Compound & Symmetry & Case & Method & Remark & Result \\
\hline
Sn$_{4}$Ag$_{3}$Au & Pmma & - & r2SCAN+rVV10 & - & electronic density of states near the Fermi level (within about 0.4 eV) 0.345 states/eV per atom \\
nickel monosilicide & Pnma & at the lattice parameters of TiSi & DFT (PBEsol) & - & electronic density of states near the Fermi level (within about 0.4 eV) 0.571 states/eV per atom \\
TiCrC2 & P4/mmm & - & DFT (PBE) & - & electronic density of states near the Fermi level (within about 0.4 eV) 0.631 states/eV per atom; spin polarization near the Fermi level 44.53 %; largest local magnetic moment (spin contribution) 1.364 Bohr magnetons \\
Nb$_{2}$TiHf$_{3}$N$_{6}$ & C2/m & under uniaxial strain of -1.5% in the [001] direction & TPSS & - & electronic density of states near the Fermi level (within about 0.4 eV) 0.352 states/eV per atom \\
Li7Sn2 & Cmmm & +1.5% uniaxial strain along [010], other dimensions held & r2SCAN+rVV10 & - & electronic density of states near the Fermi level (within about 0.4 eV) 0.146 states/eV per atom; energy relative to the unstrained structure 0.810 meV/atom; σ (uniaxial, tension positive) 0.994 GPa \\
FeNb$_{4}$S$_{8}$ & F$\bar{4}$3m & - & WC & - & electronic density of states near the Fermi level (within about 0.4 eV) 0.703 states/eV per atom; spin polarization near the Fermi level -44.39 %; largest local magnetic moment (spin contribution) 3.376 Bohr magnetons \\
Si$_{8}$C$_{7}$Ge & Pm & uniaxially strained by +2.25% along [001], zero transverse strain & DFT (PBE) & - & electronic density of states near the Fermi level (within about 0.4 eV) 0.087 states/eV per atom; energy relative to the unstrained structure 6.309 meV/atom; σ (uniaxial, tension positive) 7.689 GPa \\
ThP$_{2}$C & R$\bar{3}$m & at the lattice parameters of ThB$_{2}$C & r2SCAN meta-GGA & - & electronic density of states near the Fermi level (within about 0.4 eV) 0.365 states/eV per atom \\
V$_{2}$W$_{2}$Ge$_{3}$Si$_{5}$ & Pm & - & r2SCAN meta-GGA & - & electronic density of states near the Fermi level (within about 0.4 eV) 0.306 states/eV per atom \\
Zr4SeTe7 & P3m1 & on the lattice of Mo4SeTe7 & r2SCAN meta-GGA & - & electronic density of states near the Fermi level (within about 0.4 eV) 0.767 states/eV per atom \\
VMnNaF$_{6}$ & P4$_{2}$nm & under biaxial strain of +1% in the (001) plane, other dimensions fixed & DFT-LDA & - & electronic density of states near the Fermi level (within about 0.4 eV) 0.459 states/eV per atom; spin polarization near the Fermi level 100 %; largest local magnetic moment (spin contribution) 4.121 Bohr magnetons \\
Co$_{8}$Ge$_{5}$Si$_{3}$ & R3 & under an applied pressure of 9 GPa & revPBE & - & electronic density of states near the Fermi level (within about 0.4 eV) 0.412 states/eV per atom \\
Mo$_{5}$W$_{3}$N$_{8}$ & Pmm2 & Pmm2 ordered phase, 31% dissimilar pairs & DFT-LDA & - & electronic density of states near the Fermi level (within about 0.4 eV) 0.365 states/eV per atom; energy relative to the ordered Pm structure -36.67 meV/atom \\
Ti2Hf3Nb2C7 & Imm2 & - & DFT (PBE) & - & electronic density of states near the Fermi level (within about 0.4 eV) 0.242 states/eV per atom \\
Fe$_{2}$PBr & P4mm & magnetic moments reversed on every other (110) plane & DFT-LDA & - & electronic density of states near the Fermi level (within about 0.4 eV) 0.898 states/eV per atom; largest local magnetic moment (spin contribution) 1.988 Bohr magnetons \\
Pt$_{3}$TaS$_{6}$Se$_{2}$ & P2/m & biaxially strained by +2% in the (100) plane & GFN1-xTB (tight binding) & doubtful: the average over energy may be far from the value at the Fermi level itself, and can even change the other way & electronic density of states near the Fermi level (within about 0.4 eV) 0.358 states/eV per atom \\
VTa$_{3}$Ti$_{4}$C$_{8}$ & C2/m & under uniaxial strain of +2.4% in the [001] direction & DFT-LDA & doubtful: the average over energy may be far from the value at the Fermi level itself, and can even change the other way & electronic density of states near the Fermi level (within about 0.4 eV) 0.353 states/eV per atom \\
VNbTi$_{2}$O$_{8}$ & Cmm2 & - & rev-vdW-DF2 & doubtful: the average over energy may be far from the value at the Fermi level itself, and can even change the other way & electronic density of states near the Fermi level (within about 0.4 eV) 0.394 states/eV per atom; spin polarization near the Fermi level 75.82 % \\
Al$_{6}$N$_{5}$P & P3m1 & at the lattice parameters of Ga$_{6}$N$_{5}$P & DFT (PBEsol) & - & electronic density of states near the Fermi level (within about 0.4 eV) 0.087 states/eV per atom \\
In$_{2}$CO$_{3}$ & P6$_{3}$/mcm & - & DFT (PBEsol) & - & electronic density of states near the Fermi level (within about 0.4 eV) 0.079 states/eV per atom \\
TiZr$_{3}$N$_{4}$ & P4/mmm & - & LAK & - & electronic density of states near the Fermi level (within about 0.4 eV) 0.374 states/eV per atom \\
Hf5Nb3C8 & P4/mmm & P4/mmm order with 50% unlike pairs & DFT (PBEsol) & - & electronic density of states near the Fermi level (within about 0.4 eV) 0.259 states/eV per atom; E$_{rel}$ (reference: P4/mmm ordering, 17% unlike pairs) -7.985 meV/atom \\
NbHf$_{2}$TiO$_{8}$ & Pmmm & under biaxial strain of +2.4% in the (100) plane, other dimensions fixed & SCAN & doubtful & electronic density of states near the Fermi level (within about 0.4 eV) 0.225 states/eV per atom; spin polarization near the Fermi level 41.81 % \\
NiPtFeMn & Pmmm & - & DFT-LDA & - & electronic density of states near the Fermi level (within about 0.4 eV) 0.972 states/eV per atom; largest local magnetic moment (spin contribution) 3.033 Bohr magnetons \\
Nb$_{7}$TaN$_{8}$ & Pmm2 & - & PW91 & - & electronic density of states near the Fermi level (within about 0.4 eV) 0.203 states/eV per atom \\
GaAl2As3 & Cmcm & at 8 GPa & DFT (PBEsol) & - & electronic density of states near the Fermi level (within about 0.4 eV) 0.384 states/eV per atom \\
Co$_{3}$RuSi$_{8}$ & Cmmm & - & DFT (PBE) & - & electronic density of states near the Fermi level (within about 0.4 eV) 0.420 states/eV per atom \\
Fe$_{2}$Mn & C2/m & biaxially strained by -2.4% in the (010) plane & DFT (PBEsol) & - & electronic density of states near the Fermi level (within about 0.4 eV) 1.206 states/eV per atom; largest local magnetic moment (spin contribution) 1.246 Bohr magnetons; mean biaxial stress (tension positive) -9.225 GPa \\
NbTaC$_{2}$ & P$\bar{6}$ & - & r2SCAN meta-GGA & - & electronic density of states near the Fermi level (within about 0.4 eV) 0.530 states/eV per atom \\
AlRu$_{3}$HfN$_{3}$ & P$\bar{6}$m2 & - & rVV10 & - & electronic density of states near the Fermi level (within about 0.4 eV) 0.512 states/eV per atom \\
VNb2MoSi8 & P4/mmm & - & DFT (PBE) & - & electronic density of states near the Fermi level (within about 0.4 eV) 0.305 states/eV per atom \\
Mo$_{2}$Sn$_{2}$Se$_{3}$Te$_{5}$ & P3m1 & - & rev-vdW-DF2 & - & electronic density of states near the Fermi level (within about 0.4 eV) 0.361 states/eV per atom \\